PBEsol+SOC gives Li3UO4 (I4/mmm, No. 139) (+3% axial strain in the [100] direction) a largest local spin magnetic moment μ_spin of 0.892 μB and a maximum on-site orbital magnetic moment (absolute value) of 1.184 μB.
PBEsol predicts that CuMn2As2O8 (P-1) (on the lattice of CuZn2As2O8) has a largest local spin magnetic moment μ_spin of 3.940 μB.
LDA gives Li3CoO4 (Cmmm, No. 65) (using the Li3IrO4 cell parameters) a largest local spin magnetic moment μ_spin of 1.140 μB.
HSE06 predicts that MnNb2O6 (C2/m) has a largest local spin magnetic moment μ_spin of 4.598 μB.
LDA gives TiWS2Te2 (P-6m2) (-2% uniaxial strain along [11-20]) a largest local spin magnetic moment μ_spin of 0.080 μB.
PBEsol predicts that VH4O2Cl2 (C2/m, No. 12) (remark: not the ground state) has a largest local spin magnetic moment μ_spin of 2.304 μB.
PBEsol+U gives NdSeF (Cmme, No. 67) (using the NdTeF cell parameters) a largest local spin magnetic moment μ_spin of 2.948 μB.
HSE06 gives MoHgInF6 (P312) (remark: doubtful: two programs disagree under PBEsol) a largest local spin magnetic moment μ_spin of 0.626 μB.